Simulation summary

Cr$_2$Mn$_3$V (P4/mmm, no. 123), W-on-Cr substitution, 1 in 8 by r²SCAN => DOS near E$_F$ (about ±0.4 eV) 1.169 states/eV per atom
Co2FeAl (Fm-3m), Zn substituting for Co, 1 in 16 by BEEF-vdW => DOS near E$_F$ (about ±0.4 eV) 0.453 states/eV per atom, degree of spin polarisation around E$_F$ -12.10 %, largest local magnetic moment (spin contribution) 2.762 μ_B
Zn2Au10Ga9Sb9 (P3), far pair by OFR2 => DOS near E$_F$ (about ±0.4 eV) 0.367 states/eV per atom
CaGaPt (P$\bar{6}$m2, no. 187) by PBEsol => DOS near E$_F$ (about ±0.4 eV) 0.547 states/eV per atom
HfN$_6$Nb$_4$Ta (P$\bar{6}$m2, no. 187), Bi-on-Nb substitution (site 1 of 2), 25% Bi by HSE06 => DOS near E$_F$ (about ±0.4 eV) 0.222 states/eV per atom
Ca2MgPt4Si3 (P-4m2), Pb substituting for Si (4-fold site), 1 in 12 by SG4 => DOS near E$_F$ (about ±0.4 eV) 0.490 states/eV per atom
Cu$_2$MgO$_3$ (Pmmn, no. 59), Ag-on-Cu substitution, 1 in 16 by r²SCAN => DOS near E$_F$ (about ±0.4 eV) 0.333 states/eV per atom
Ga$_2$RuSc$_4$Zn (R$\bar{3}$m, no. 166) by MS1 => DOS near E$_F$ (about ±0.4 eV) 0.449 states/eV per atom
AuBaGaZn$_2$ (I4mm, no. 107), Eu-on-Ba substitution, 1 in 5 by PBEsol+SOC => DOS near E$_F$ (about ±0.4 eV) 0.646 states/eV per atom, total spin moment per cell 7.071 μ_B, largest local magnetic moment (spin contribution) 6.487 μ_B, largest single-atom μ$_{orb}$ (magnitude) 0.416 μ_B
C$_5$Ti$_8$ (R$\bar{3}$m, no. 166) by optB88-vdW => DOS near E$_F$ (about ±0.4 eV) 0.532 states/eV per atom
NiAs-type AuSn, Si-on-Sn substitution, 6.25% Si by HSEsol => DOS near E$_F$ (about ±0.4 eV) 0.258 states/eV per atom
RbPd2F5 (Imma), neutral Pd vacancy (4-fold site), 32-atom cell by r²SCAN => DOS near E$_F$ (about ±0.4 eV) 0.249 states/eV per atom
GeNb$_2$Ru$_3$Si$_2$Ta (Amm2, no. 38) by N12 => DOS near E$_F$ (about ±0.4 eV) 0.711 states/eV per atom
Nb2Ir3Co3 (Amm2) by r²SCAN => DOS near E$_F$ (about ±0.4 eV) 0.819 states/eV per atom, degree of spin polarisation around E$_F$ -44.00 %, largest local magnetic moment (spin contribution) 1.382 μ_B
2H-NbS$_2$ by HSE12s => DOS near E$_F$ (about ±0.4 eV) 0.625 states/eV per atom
Nb3S (Pm-3n) by revTPSS => DOS near E$_F$ (about ±0.4 eV) 0.552 states/eV per atom